At the r²SCAN with HSE06 band edges level, an antimony dopant on a zinc site in orthorhombic ordered Mg$_{0.5}$Zn$_{0.5}$O (#26) (an ordered alloy) (remark: an unsure finite-size correction) shows a zero-phonon energy for electron capture at a centre of charge +3 of 2.04 eV, a lattice relaxation energy for electron capture by the +3 charge state of 1.06 eV, an average phonon energy for electron capture in charge state +3 of 47 meV, a HR factor S, lower limit (e⁻ capture, charge state +3) of 22.8, a classical barrier for electron capture by multiphonon emission at a center of charge +3 of 0.23 eV and a full width at half maximum of the emission band at 300 K for electron capture at charge +3 of 0.62 eV.